First-principles data

Q: What does DFT (LDA) give for Ti4NiAg in P4/mmm, #123?
A: The electronic density of states near the Fermi level (within about 0.2 eV) is 0.712 states/eV per atom.

Q: What does DFT-PBEsol give for Cr3Rh7 in C2/m, #12 (remark: not the ground state)?
A: The electronic density of states near the Fermi level (within about 0.2 eV) is 1.034 states/eV per atom, the spin polarization near the Fermi level is 27.15 % and the largest local spin magnetic moment μ_spin is 1.849 μB.

Q: What does DFT-PBEsol give for In3Al2N4As in Imm2, #44 (biaxially strained by +1.6% in the (001) plane)?
A: The electronic density of states near the Fermi level (within about 0.2 eV) is 0.084 states/eV per atom, the total energy per atom referenced to zero strain is 3.035 meV per atom and the average in-plane stress (σxx + σyy)/2 (tensile > 0) is 2.108 GPa.

Q: What does r²SCAN+SOC give for L21 FeCo2Ga?
A: The electronic density of states near the Fermi level (within about 0.2 eV) is 0.393 states/eV per atom, the largest local spin magnetic moment μ_spin is 2.920 μB and the maximum absolute site-resolved orbital moment m_orb is 0.041 μB.

Task: estimate the DFT-PBEsol result for C15 TiCr2 (under an applied pressure of 16 GPa).
Answer: electronic density of states near the Fermi level (within about 0.2 eV) 0.520 states/eV per atom

Task: estimate the DFT-r2SCAN result for Mn5Cr in Cmmm, #65.
Answer: electronic density of states near the Fermi level (within about 0.2 eV) 1.360 states/eV per atom

Q: What does vdW-DF3-opt2 give for HgSnSeTe in P4/mmm, #123?
A: The electronic density of states near the Fermi level (within about 0.2 eV) is 0.385 states/eV per atom and the avg. Fermi velocity vF is 6.587 10⁵ m/s.

Q: What does DFT-r2SCAN give for V2Sn in Cmcm, #63?
A: The electronic density of states near the Fermi level (within about 0.2 eV) is 0.710 states/eV per atom.